First-principles data

compound	case	theory	shortest bond from adsorbate Si to surface N [Å]
SiH3(NEt2) adsorbed on bare TiN(100)	coverage 0.86 per nm², intact	rev-vdW-DF2	1.76